First-principles data

1. Ir4 La1 Mg1 (F-43m): DFT (r2SCAN) La 5d PDOS per atom integrated over occupied states 2.5, centre of gravity of the occupied La 5d states with respect to the Fermi energy -3.06 eV, La 4f PDOS per atom integrated over occupied states 0.2, centre of gravity of the occupied La 4f states with respect to the Fermi energy -1.95 eV, Ir 5d PDOS per atom integrated over occupied states 8.0, centre of gravity of the occupied Ir 5d states with respect to the Fermi energy -2.80 eV
2. Gd1 Ge2 Tc4 (Cmmm): DFT (r2SCAN) Ge 4s PDOS per atom integrated over occupied states 1.3, centre of gravity of the occupied Ge 4s states with respect to the Fermi energy -9.18 eV, Ge 4p PDOS per atom integrated over occupied states 3.0, centre of gravity of the occupied Ge 4p states with respect to the Fermi energy -3.23 eV
3. Ga1 I4 Ti1 (C2/m): r2SCAN+U+rVV10 Ga 4s PDOS per atom integrated over occupied states 1.9, DOS-weighted average of E − E_VBM over occupied Ga 4s states -4.20 eV, Ga 4p PDOS per atom integrated over occupied states 1.2, Ti 3d PDOS per atom integrated over occupied states 2.6, DOS-weighted average of E − E_VBM over occupied Ti 3d states -2.61 eV, I 5p PDOS per atom integrated over occupied states 5.2
4. Ga1 Sn1 Y2 (P21/m): DFT (r2SCAN) Y 4d PDOS per atom integrated over occupied states 2.0, centre of gravity of the occupied Y 4d states with respect to the Fermi energy -1.70 eV, Ga 4s PDOS per atom integrated over occupied states 1.2, centre of gravity of the occupied Ga 4s states with respect to the Fermi energy -6.23 eV, Ga 4p PDOS per atom integrated over occupied states 2.4, centre of gravity of the occupied Ga 4p states with respect to the Fermi energy -2.03 eV
5. Ge2 O7 Rb6 (P21/c): DFT (r2SCAN) Rb 4p PDOS per atom integrated over occupied states 6.0, DOS-weighted average of E − E_VBM over occupied Rb 4p states -9.69 eV, Ge 4s PDOS per atom integrated over occupied states 0.5, DOS-weighted average of E − E_VBM over occupied Ge 4s states -6.02 eV, Ge 4p PDOS per atom integrated over occupied states 1.0, DOS-weighted average of E − E_VBM over occupied Ge 4p states -2.96 eV
6. Mn1 O6 Pt1 Ti1 (P-31c): r2SCAN+U Mn 3d PDOS per atom integrated over occupied states 4.8, DOS-weighted average of E − E_VBM over occupied Mn 3d states -4.54 eV, Pt 5d PDOS per atom integrated over occupied states 7.6, DOS-weighted average of E − E_VBM over occupied Pt 5d states -4.34 eV, Ti 3d PDOS per atom integrated over occupied states 1.9, DOS-weighted average of E − E_VBM over occupied Ti 3d states -4.07 eV
7. Ag2 F6 O3 Ta2 (P212121): DFT (r2SCAN) F 2p PDOS per atom integrated over occupied states 5.6, DOS-weighted average of E − E_VBM over occupied F 2p states -3.94 eV
8. Cl5 Cu2 Fr2 (Imma): r2SCAN+rVV10 Cu 3d PDOS per atom integrated over occupied states 9.6, centre of gravity of the occupied Cu 3d states with respect to the Fermi energy -1.72 eV, Cl 3p PDOS per atom integrated over occupied states 5.6, centre of gravity of the occupied Cl 3p states with respect to the Fermi energy -3.04 eV
9. Co2PtSi4 (R-3m): DFT (r2SCAN) Co 3d PDOS per atom integrated over occupied states 8.1, centre of gravity of the occupied Co 3d states with respect to the Fermi energy -2.17 eV, Pt 5d PDOS per atom integrated over occupied states 8.9, centre of gravity of the occupied Pt 5d states with respect to the Fermi energy -4.18 eV, Si 3p PDOS per atom integrated over occupied states 2.7, centre of gravity of the occupied Si 3p states with respect to the Fermi energy -4.47 eV
10. Co1 O4 Pd1 Rb2 (Amm2): r2SCAN+U O 2p PDOS per atom integrated over occupied states 5.0, DOS-weighted average of E − E_VBM over occupied O 2p states -3.02 eV
11. Ba1 Co2 N4 Sr4 (P4/ncc): DFT (r2SCAN) Ba 5p PDOS per atom integrated over occupied states 5.9, DOS-weighted average of E − E_VBM over occupied Ba 5p states -13.35 eV, Co 3d PDOS per atom integrated over occupied states 7.6, DOS-weighted average of E − E_VBM over occupied Co 3d states -1.71 eV, N 2p PDOS per atom integrated over occupied states 4.6, DOS-weighted average of E − E_VBM over occupied N 2p states -2.16 eV
12. Rh3 Si2 Y3 (Pnma): DFT (r2SCAN) Y 4d PDOS per atom integrated over occupied states 2.0, centre of gravity of the occupied Y 4d states with respect to the Fermi energy -2.35 eV, Rh 4d PDOS per atom integrated over occupied states 8.4, centre of gravity of the occupied Rh 4d states with respect to the Fermi energy -2.71 eV, Si 3p PDOS per atom integrated over occupied states 2.9, centre of gravity of the occupied Si 3p states with respect to the Fermi energy -3.37 eV